Computed values

compound & symmetry & case & theory & remark & result \\
\hline
La2Si3 & Imm2 & - & r2SCAN+rVV10 & - & bulk elastic modulus 72 GPa \\
Ra$_2$MnTiO$_5$ & Ima2, no. 46 & - & r2SCAN+U, with PBEsol+U's ε∞ & - & wavenumber of the highest vibrational mode at the Brillouin zone center with TO–LO splitting 738 1/cm; greatest of the three principal refractive indices 2.35 \\
InNb$_2$S$_4$ & Imm2, no. 44 & - & DFT-r2SCAN & - & shear elastic modulus 28 GPa; E 71 GPa \\
Ti2ZnN & Cmcm & - & G0W0 from r2SCAN & - & G0W0 quasiparticle lifetime of electrons 2 eV above the Fermi level 4.0 fs; single-shot GW inelastic MFP of excited electrons at 2 eV 0.9 nm; single-shot GW inelastic MFP of excited electrons at 5 eV 0.3 nm; τ$_h$ at 2 eV (G₀W₀) 4.1 fs; G0W0 hole inelastic mean free path at 2 eV 1.26 nm \\
MgCr2Te4 & Fd-3m & - & DFT-r2SCAN & - & ΔE$_f$ -0.6 eV atom⁻¹ \\
(111) NaEr$_4$Ge$_4$ surface & Pnma, no. 62 & - & DFT-r2SCAN & - & surface energy γ 1.2 J/m^2 \\
orthorhombic cadmium diphosphide & - & - & a photodiode's simulation (drift-diffusion, with HSE06's gap and carriers and r2SCAN+rVV10's spectrum) & - & bandwidth × quantum efficiency 0.00 GHz \\
Ag2MgSiTe4 & I-42m & - & strained cells' stresses (r2SCAN) & - & longitudinal (P-wave) modulus fed into AMSET 63 GPa \\
InAlSb$_2$ & P$\bar{4}$m2, no. 115 & - & an independent-particle absorption spectrum (r2SCAN+rVV10, shifted to HSE06's gap) & - & photon energy at which the absorption coefficient reaches 1 μm⁻¹ 1.36 eV; independent-particle birefringence Δn in the long-wavelength limit 0.005; difference in optical absorption threshold between polarizations 0.18 eV; static refractive index in the independent-particle approximation 3.39; IPA optical dielectric constant 11.47; photovoltaic efficiency limit for an absorber thickness of 50 nm 14.6 % \\
Mg5ZnN4 & Pmmn & - & DFT-r2SCAN & - & bulk elastic modulus 123 GPa \\
Ba2Au3Zn & Imm2 & - & r2SCAN+rVV10 & - & theoretical density 9.38 g/cm³; decomposition energy (negative if stable) 1 meV atom⁻¹; cohesive energy 3.60 eV atom⁻¹; total DOS at the Fermi energy 0.71 per eV per atom \\
zinc-blende beryllium polonide & F$\bar{4}$3m, no. 216 & temperature: 300, mass of: Be, mass: 1.0 & Boltzmann equation in r2SCAN, with Be's mass set to 1 & - & average lattice thermal conductivity at 300 K (BTE, r2SCAN) with the atomic mass of one element changed 164.28 W m⁻¹ K⁻¹; largest eigenvalue of κ$_{lat}$ (r2SCAN, phonon BTE, T = 300 K, one element's mass altered) 164.28 W m⁻¹ K⁻¹; lowest directional κ$_L$ at 300 K (r2SCAN, phonon BTE, mass of one element altered) 164.28 W m⁻¹ K⁻¹; ratio of κ$_{ph}$ along the most conductive direction to that along the least conductive at 300 K with one element assigned a different mass (Boltzmann transport, r²SCAN meta-GGA) 1.00; isotopically pure average lattice thermal conductivity at 300 K (r2SCAN, BTE, one element's mass changed) 164.28 W m⁻¹ K⁻¹; mean phonon Γ/ω at 300 K (r2SCAN BTE, atomic mass of one species altered) 0.27 % \\
(107) Fe$_3$Pd$_8$ surface & I4/mmm, no. 139 & - & DFT-r2SCAN & - & surface energy γ 1.8 J/m^2 \\
tetragonal spinel zinc manganese oxide & - & - & r2SCAN+U & - & max. atomic moment 3.33 μB; magnetization 0.00 T; E(lowest non-FM order) − E(FM) -44 meV per magnetic atom \\
YCu6O8I & Fm-3m & element: O, hole: whole & r2SCAN, with a whole hole & may be 1 to 2 eV off in a magnet with no gap & O K-edge E$_0$ (first inflection, FCH) 528.7 eV; O K-edge first-peak energy with a full core hole 529.2 eV; energy of the strongest O K-edge peak (full core hole) 537.0 eV \\
sodium metaphosphate (NaPO$_3$) & P2$_1$/c, no. 14 & - & DFT-r2SCAN & - & bulk elastic modulus 43 GPa \\